Simulation summary

intermetallic TaPt3 in Pmmn, absolute temperature 600 K by r²SCAN -> cubic anharmonic force as a percentage of the harmonic force at classical thermal displacements 23, 4ph percentage of the scattering rate of heat-carrying modes 18, wave-like tunneling share of κL in percent 8
NaTlS2 in R-3m, at 300 K by r²SCAN -> cubic anharmonic force as a percentage of the harmonic force at classical thermal displacements 26, 4ph percentage of the scattering rate of heat-carrying modes 10, wave-like tunneling share of κL in percent 17
CaSiN2 in Pbca, at 600 K by r²SCAN -> cubic anharmonic force as a percentage of the harmonic force at classical thermal displacements 18, 4ph percentage of the scattering rate of heat-carrying modes 16, wave-like tunneling share of κL in percent 56
Cu2Te2O5Br2 in P-4, absolute temperature 600 K by r²SCAN -> cubic anharmonic force as a percentage of the harmonic force at classical thermal displacements 25, 4ph percentage of the scattering rate of heat-carrying modes 19, wave-like tunneling share of κL in percent 53